Simulation summary

Within DFT (r2SCAN), the (01-18) surface of Cd2Al2C in R-3m is found to have a work function of 3.73 eV.
Within DFT (r2SCAN), a (001)-oriented MgIr2PtGaGe surface in Pnma is found to have a work function of 4.45 eV.
Within DFT (r2SCAN), a (001)-oriented CrIrAu surface in P4/nmm is found to have a work function of 4.39 eV.
As measured, Ti5Si3 (P63/mcm) has a work function of 3.71 eV. Within DFT (r2SCAN), a (10-11)-oriented Mn5Si3-type Ti5Si3 surface is found to have a work function of 3.55 eV.
Within DFT (r2SCAN), a (130)-oriented LaIr2Ga3 surface in Cmcm is found to have a work function of 3.75 eV.
a (301)-oriented ordered Sn0.2Ge0.8 surface in I41/a was studied in r²SCAN+rVV10, where its work function equals 4.61 eV.
Within DFT (r2SCAN), a (103)-oriented La5NSe4 surface in P-1 is found to have a work function of 2.22 eV.
Within r²SCAN+rVV10, a (112)-oriented Ta2ReAu2 surface in I4/mmm is found to have a work function of 4.44 eV.
Within DFT (r2SCAN), a (10-11)-oriented beta-V2N surface in P-31m is found to have a work function of 3.38 eV.
Within DFT (r2SCAN), a (010)-oriented Ba3NiZn2 surface in Cmcm (nonmagnetic calculation) is found to have a work function of 2.31 eV.
a (110)-oriented IrSb2 surface in Pa-3 was studied in r²SCAN+rVV10, where its work function equals 4.58 eV.
a (100)-oriented Mg2Zn surface in Ibam was studied in DFT (r2SCAN), where its work function equals 3.56 eV.